Computed values

Formula & Space group & Theory & Heat of formation [eV per atom] & experimental value \\
\hline
germanium(II) fluoride & #92 & r²SCAN & -2.17 & GeF2 (P212121): formation enthalpy -157.35 kcal/mol (298 K) \\
RaAl4 & I4/mmm & r²SCAN & -0.19 & - \\
PdP$_{2}$Br$_{4}$ & #71 & rev-vdW-DF2 & -0.25 & - \\
BaPt$_{2}$In$_{2}$ & #139 & r²SCAN+rVV10 & -0.77 & - \\
HgInTeCl$_{3}$ & #11 & optB86b-vdW & -0.89 & - \\
Pb$_{2}$(CO$_{3}$)I$_{2}$ & #14 & r²SCAN+rVV10 & -1.23 & - \\
Tl$_{4}$SrS$_{3}$ & #140 & r²SCAN & -0.86 & - \\
Ga3AsS3 & Pc & r²SCAN & -0.70 & - \\
rhombohedral cesium triiodogermanate & - & r²SCAN+rVV10 & -0.93 & - \\
HgHSO$_{4}$ & #14 & HSE06+D3 & -1.12 & - \\
BaZn$_{2}$F$_{6}$ & #162 & r²SCAN & -3.12 & - \\
Mg2Ir3As & P63/mmc & r²SCAN & -0.38 & - \\
Ni$_{2}$SbTe$_{2}$ & #160 & r²SCAN+rVV10 & -0.05 & - \\
dibismuth triselenide & #167 & r²SCAN & -0.37 & Bi2Se3 (R-3m): formation enthalpy -33.5 kcal/mol (298 K, high-temperature calorimetry) \\
Cu$_{2}$PSe$_{4}$ & #121 & r²SCAN & -0.18 & - \\
Ag$_{2}$YBiS$_{4}$ & #166 & GGA-PBE & -0.77 & - \\
SrPd$_{2}$Si$_{2}$ & #139 & r²SCAN & -0.76 & - \\
TbNbRu$_{2}$ & #225 & r²SCAN & -0.31 & - \\
ThPo & P-6m2 & r²SCAN+rVV10 & -0.88 & - \\
LiAg$_{3}$ & #221 & r²SCAN & -0.11 & - \\
RbHgBr$_{3}$ & #167 & r²SCAN+rVV10 & -1.12 & - \\
MgCdGeSe$_{4}$ & #62 & r²SCAN & -0.76 & - \\
stannous sulfide & #146 & r²SCAN & -0.45 & SnS (orthorhombic, Pnma): formation enthalpy -101 kJ/mol \\
In$_{2}$ZrBr$_{6}$ & #87 & r²SCAN+rVV10 & -1.24 & - \\